DFT results

1. RhPt2ZnO6 (Cmmm, #65): r2SCAN sizes of spin moments (with spin-orbit coupling, Rh) 0.23 μB, net spin moment (with spin-orbit coupling) 0.39 μB per formula unit
2. Mn5Pd4Au (P4/mmm): r2SCAN sizes of spin moments (with spin-orbit coupling, Mn) 4.14 μB